Simulation summary

When the gas-phase reaction Hf(CH3O)3Cp + B(OH)(OSiH3)2 → Hf(OB(OSiH3)2)(CH3O)3 + CpH (second reactant: a molecular model of boron's hydroxyl; surface modeled: silica) is calculated with transition-state theory with Eckart tunneling on ωB97M-V//ωB97X-D3(BJ) (remark: not checked against measurements; another of the model's groups binds in the highest saddle, which may lie too low; part of the path wasn't followed, so the barrier may be higher), the log₁₀[k∞(100 °C)/(cm³ molec⁻¹ s⁻¹)] is -23.2, the log₁₀[k∞(200 °C)/(cm³ molec⁻¹ s⁻¹)] is -22.0, the log₁₀[k∞(300 °C)/(cm³ molec⁻¹ s⁻¹)] is -21.1 and the log₁₀[k∞(400 °C)/(cm³ molec⁻¹ s⁻¹)] is -20.4. When the oxidative addition Ir(acac)(CO)₂ (g) + SiH₄ (g) → IrH(SiH₃)(acac)(CO)₂ (g) (acac: acetylacetonate) is calculated with transition-state theory with Eckart tunneling on ωB97M-V//ωB97X-D3(BJ) (remark: this method missed its lab check on rates; may be far slower at low pressure), the log₁₀[k∞(100 °C)/(cm³ molec⁻¹ s⁻¹)] is -21.5, the log₁₀[k∞(200 °C)/(cm³ molec⁻¹ s⁻¹)] is -19.7, the log₁₀[k∞(300 °C)/(cm³ molec⁻¹ s⁻¹)] is -18.5 and the log₁₀[k∞(400 °C)/(cm³ molec⁻¹ s⁻¹)] is -17.6. We ran transition-state theory with Eckart tunneling on PW6B95-D3(BJ)//ωB97X-D3(BJ) on the gas-phase reaction Si(CH3)2(N(CH3)2)2 + C6H5OH → Si(CH3)2(OC6H5)(N(CH3)2) + HN(CH3)2 (second reactant: a molecular model of a phenolic hydroxyl; surface modeled: an oxidised carbon mask, or a resist) (remark: not checked against measurements; part of the path wasn't followed, so the barrier may be higher) and found that its log₁₀[k∞(100 °C)/(cm³ molec⁻¹ s⁻¹)] is -23.6, its log₁₀[k∞(200 °C)/(cm³ molec⁻¹ s⁻¹)] is -22.2, its log₁₀[k∞(300 °C)/(cm³ molec⁻¹ s⁻¹)] is -21.2 and its log₁₀[k∞(400 °C)/(cm³ molec⁻¹ s⁻¹)] is -20.5. When WOF₄ + HI → W(OH)F₄I (addition, gas phase) is calculated with transition-state theory with Eckart tunneling on ωB97M-V//ωB97X-D3(BJ) (remark: not checked against measurements; may be far slower at low pressure), the log₁₀[k∞(100 °C)/(cm³ molec⁻¹ s⁻¹)] is -27.5, the log₁₀[k∞(200 °C)/(cm³ molec⁻¹ s⁻¹)] is -24.5, the log₁₀[k∞(300 °C)/(cm³ molec⁻¹ s⁻¹)] is -22.5 and the log₁₀[k∞(400 °C)/(cm³ molec⁻¹ s⁻¹)] is -21.0. When the gas-phase reaction SiH₂Cl₂ + (CH₃)₃CNH₂ → SiH₂ClNHC(CH₃)₃ + HCl is calculated with transition-state theory with Eckart tunneling on r2SCAN-D4//ωB97X-D3(BJ) (remark: the same calculation in ωB97M-V missed its lab check on rates), the log₁₀[k∞(100 °C)/(cm³ molec⁻¹ s⁻¹)] is -16.2, the log₁₀[k∞(200 °C)/(cm³ molec⁻¹ s⁻¹)] is -16.0, the log₁₀[k∞(300 °C)/(cm³ molec⁻¹ s⁻¹)] is -15.8 and the log₁₀[k∞(400 °C)/(cm³ molec⁻¹ s⁻¹)] is -15.7. When the gas-phase silylation CuCl + SiH4 → Cu(SiH3) + HCl is calculated with transition-state theory with Eckart tunneling on r2SCAN-D4//ωB97X-D3(BJ) (remark: not checked against measurements), the log₁₀[k∞(100 °C)/(cm³ molec⁻¹ s⁻¹)] is -17.4, the log₁₀[k∞(200 °C)/(cm³ molec⁻¹ s⁻¹)] is -16.2, the log₁₀[k∞(300 °C)/(cm³ molec⁻¹ s⁻¹)] is -15.3 and the log₁₀[k∞(400 °C)/(cm³ molec⁻¹ s⁻¹)] is -14.7. We ran transition-state theory with Eckart tunneling on r2SCAN-D4//ωB97X-D3(BJ) on the gas-phase reaction Pt(CH₂CHCH₂)₂ + HCl → Pt(CH₂CHCH₂)Cl + CH₃CHCH₂ (remark: the same calculation in ωB97M-V missed its lab check on rates; a lower saddle may exist) and found that its log₁₀[k∞(100 °C)/(cm³ molec⁻¹ s⁻¹)] is -21.1, its log₁₀[k∞(200 °C)/(cm³ molec⁻¹ s⁻¹)] is -19.4, its log₁₀[k∞(300 °C)/(cm³ molec⁻¹ s⁻¹)] is -18.2 and its log₁₀[k∞(400 °C)/(cm³ molec⁻¹ s⁻¹)] is -17.4. When the gas-phase reaction HfCl4 + SiH(NH2)3 → HfHCl3 + SiCl(NH2)3 (second reactant: a molecular model of a hydride on nitride; surface modeled: silicon nitride) is calculated with transition-state theory with Eckart tunneling on r2SCAN-D4//ωB97X-D3(BJ) (remark: not checked against measurements; in ωB97M-V at 300 °C it's limited by the products' separation, so only an upper bound; the pair has a much lower bound form, so the molecule may stay on the site instead; another of the model's groups binds in the highest saddle, which may lie too low; a lower saddle may exist; overstated, as the saddle lies below the reactants; the pair may be trapped as a complex), the log₁₀[k∞(100 °C)/(cm³ molec⁻¹ s⁻¹)] is -21.0, the log₁₀[k∞(200 °C)/(cm³ molec⁻¹ s⁻¹)] is -18.3, the log₁₀[k∞(300 °C)/(cm³ molec⁻¹ s⁻¹)] is -16.8 and the log₁₀[k∞(400 °C)/(cm³ molec⁻¹ s⁻¹)] is -16.3.